DFT results

| crystal | symmetry | system | functional | ionization potential (IP) [eV] |
|---|---|---|---|---|
| (100) MgHg2Zn2Te5 surface | No. 44 | film 8.9 angstroms in thickness | HSE06 | 5.54 |
| (110) magnesium sulfate surface | No. 141 | film 11.6 angstroms in thickness | TASK | 8.47 |